| Crystal | Space group | Method | Result |
|---|---|---|---|
| Tl2SrCaF6 | P21/c | r2SCAN meta-GGA | avg. Bader charge (Tl) 0.86 e; avg. Bader charge (Sr) 1.70 e; avg. Bader charge (Ca) 1.67 e; avg. Bader charge (F) -0.85 e |
| CuF₆FrIn | No. 74 | r2SCAN meta-GGA | avg. Bader charge (Fr) 0.96 e; avg. Bader charge (Cu) 1.46 e; avg. Bader charge (In) 2.19 e; avg. Bader charge (F) -0.77 e |
| Ag₃CsTe₄Zr | No. 11 | r2SCAN+rVV10 | avg. Bader charge (Cs) 0.82 e; avg. Bader charge (Ag) 0.08 e; avg. Bader charge (Zr) 1.68 e; avg. Bader charge (Te) -0.69 e |
| AuNpO₈Sc₂ | No. 12 | r2SCAN meta-GGA | avg. Bader charge (Au) 1.26 e; avg. Bader charge (Sc) 2.14 e; avg. Bader charge (Np) 2.97 e; avg. Bader charge (O) -1.06 e |
| FeP₆Pd | No. 12 | r2SCAN meta-GGA | avg. Bader charge (Fe) 0.35 e; avg. Bader charge (Pd) -0.01 e; avg. Bader charge (P) -0.06 e |
| Nb₂O₉Ra₃Zn | No. 164 | r2SCAN meta-GGA | avg. Bader charge (Ra) 1.63 e; avg. Bader charge (Zn) 1.38 e; avg. Bader charge (Nb) 2.79 e; avg. Bader charge (O) -1.32 e |
| C9H12O5 | P-1 | r2SCAN+rVV10 | avg. Bader charge (C) 0.52 e; avg. Bader charge (H) 0.11 e; avg. Bader charge (O) -1.19 e |
| RbPdPuTe3 | P21/m | r2SCAN+rVV10 | avg. Bader charge (Rb) 0.79 e; avg. Bader charge (Pd) -0.21 e; avg. Bader charge (Pu) 1.59 e; avg. Bader charge (Te) -0.72 e |
| K₂PtTe₂ | No. 71 | r2SCAN+rVV10 | avg. Bader charge (K) 0.79 e; avg. Bader charge (Pt) -0.54 e; avg. Bader charge (Te) -0.52 e |
| Ce₂NpO₆ | No. 164 | r2SCAN+U | avg. Bader charge (Ce) 2.42 e; avg. Bader charge (Np) 2.58 e; avg. Bader charge (O) -1.24 e |
| Fe₄Ni₁₅Zn | No. 123 | r2SCAN meta-GGA | avg. Bader charge (Fe) 0.52 e; avg. Bader charge (Ni) -0.16 e; avg. Bader charge (Zn) 0.31 e |
| C₁₂H₁₅Br₃ | No. 2 | r2SCAN+rVV10 | avg. Bader charge (C) -0.02 e; avg. Bader charge (H) 0.05 e; avg. Bader charge (Br) -0.19 e |
| V2MoCo | P4/mmm | r2SCAN meta-GGA | avg. Bader charge (V) 0.79 e; avg. Bader charge (Mo) -0.68 e; avg. Bader charge (Co) -0.90 e |
| BiO₆SbSr₂ | No. 201 | r2SCAN meta-GGA | avg. Bader charge (Sr) 1.65 e; avg. Bader charge (Bi) 1.98 e; avg. Bader charge (Sb) 3.02 e; avg. Bader charge (O) -1.38 e |
| Mo₂O₇Zn | No. 4 | r2SCAN meta-GGA | avg. Bader charge (Zn) 1.47 e; avg. Bader charge (Mo) 2.77 e; avg. Bader charge (O) -1.00 e |
| N₄OTi₈ | No. 115 | r2SCAN meta-GGA | avg. Bader charge (Ti) 1.17 e; avg. Bader charge (O) -1.54 e; avg. Bader charge (N) -1.95 e |
| AgO₃Se | No. 2 | r2SCAN+rVV10 | avg. Bader charge (Ag) 1.02 e; avg. Bader charge (Se) 2.04 e; avg. Bader charge (O) -1.02 e |
| Al₂B₂₈Cd | No. 1 | r2SCAN meta-GGA | avg. Bader charge (Cd) 1.07 e; avg. Bader charge (Al) 2.41 e; avg. Bader charge (B) -0.21 e |
| Mn₂Pd₈Pt | No. 12 | r2SCAN meta-GGA | avg. Bader charge (Mn) 0.91 e; avg. Bader charge (Pd) -0.20 e; avg. Bader charge (Pt) -0.25 e |
| Sr2Pt4In3Ga | P-4m2 | r2SCAN meta-GGA | avg. Bader charge (Sr) 1.46 e; avg. Bader charge (Pt) -1.25 e; avg. Bader charge (In) 0.56 e; avg. Bader charge (Ga) 0.41 e |
| Sr3RhP2 | Pnma | r2SCAN+rVV10 | avg. Bader charge (Sr) 1.33 e; avg. Bader charge (Rh) -0.80 e; avg. Bader charge (P) -1.59 e |
| AlDy | No. 57 | r2SCAN meta-GGA | avg. Bader charge (Dy) 1.18 e; avg. Bader charge (Al) -1.18 e |
| La₂Te₅Zr | No. 62 | r2SCAN+rVV10 | avg. Bader charge (La) 1.71 e; avg. Bader charge (Zr) 1.78 e; avg. Bader charge (Te) -1.04 e |
| AlCu₅Ga₂ | No. 139 | r2SCAN meta-GGA | avg. Bader charge (Cu) -0.35 e; avg. Bader charge (Ga) 0.10 e; avg. Bader charge (Al) 1.55 e |
| Ga₄Mg₂Zn₃ | No. 69 | r2SCAN meta-GGA | avg. Bader charge (Mg) 1.57 e; avg. Bader charge (Zn) -0.45 e; avg. Bader charge (Ga) -0.44 e |
| Cu₅MgPd₆ | No. 71 | r2SCAN meta-GGA | avg. Bader charge (Mg) 1.60 e; avg. Bader charge (Pd) -0.44 e; avg. Bader charge (Cu) 0.21 e |
| AgBr₆NaPb₂ | No. 146 | r2SCAN+rVV10 | avg. Bader charge (Na) 0.87 e; avg. Bader charge (Ag) 0.54 e; avg. Bader charge (Pb) 1.22 e; avg. Bader charge (Br) -0.64 e |
| L10 AgAu | - | r2SCAN meta-GGA | avg. Bader charge (Ag) 0.22 e; avg. Bader charge (Au) -0.22 e |
| Cu₄HfPd | No. 216 | r2SCAN meta-GGA | avg. Bader charge (Hf) 1.74 e; avg. Bader charge (Pd) -0.70 e; avg. Bader charge (Cu) -0.26 e |
| Ag₃AlPd₁₂ | No. 123 | r2SCAN meta-GGA | avg. Bader charge (Pd) -0.19 e; avg. Bader charge (Ag) 0.16 e; avg. Bader charge (Al) 1.84 e |
| Tl3Mn2PaS6 | C2/m | r2SCAN meta-GGA | avg. Bader charge (Tl) 0.60 e; avg. Bader charge (Mn) 1.29 e; avg. Bader charge (Pa) 2.33 e; avg. Bader charge (S) -1.12 e |
| Br₆SiTb₄ | No. 55 | r2SCAN+rVV10 | avg. Bader charge (Tb) 1.67 e; avg. Bader charge (Si) -2.20 e; avg. Bader charge (Br) -0.75 e |